Zn3CdS2SeTe in Cm
functional: r²SCAN
average distance from Cd to its 4 nearest neighbors: 2.614 Å
average distance from Zn to its 4 nearest neighbors: 2.465 Å

MgZnCdHgSe4 in Pm
functional: GGA-PBE
average distance from Cd to its 4 nearest neighbors: 2.678 Å
average distance from Zn to its 4 nearest neighbors: 2.510 Å

Mg2CdIn2SiO8 in Cm
functional: GGA-PBE
average distance from Cd to its 4 nearest neighbors: 2.191 Å
average distance from Mg to its 4 nearest neighbors: 1.994 Å

Zn4CdS3Se2 in Cm
functional: GGA-PBE
average distance from Cd to its 4 nearest neighbors: 2.573 Å
average distance from Zn to its 4 nearest neighbors: 2.419 Å

ZnCd2S3 in Cmc21
functional: GGA-PBEsol
average distance from Cd to its 4 nearest neighbors: 2.525 Å

CdHgZn6Se8 in Cm
functional: GGA-PBE
average distance from Cd to its 4 nearest neighbors: 2.636 Å
average distance from Hg to its 4 nearest neighbors: 2.659 Å

Ba3Cd2Sb4 in C2/m
functional: GGA-PBE
average distance from Cd to its 4 nearest neighbors: 2.984 Å

MgCd2O3 in Cm
functional: r²SCAN
average distance from Cd to its 4 nearest neighbors: 2.195 Å

MgCd2Hg3S6 in Cm
functional: r²SCAN
average distance from Cd to its 4 nearest neighbors: 2.551 Å
average distance from Mg to its 4 nearest neighbors: 2.460 Å

Zn3Cd2HgS6 in P1
functional: r²SCAN
average distance from Cd to its 4 nearest neighbors: 2.548 Å

ZnCdSeTe in Cm
functional: GGA-PBEsol
average distance from Cd to its 4 nearest neighbors: 2.726 Å
average distance from Zn to its 4 nearest neighbors: 2.543 Å

Mg3CdZn2S6 in C2
functional: GGA-PBEsol
average distance from Cd to its 4 nearest neighbors: 2.514 Å
average distance from Mg to its 4 nearest neighbors: 2.434 Å